Computed values

Pb2Ge2Se2STe3 (Cm); GGA-PBEsol; calculated band gap 0.00 eV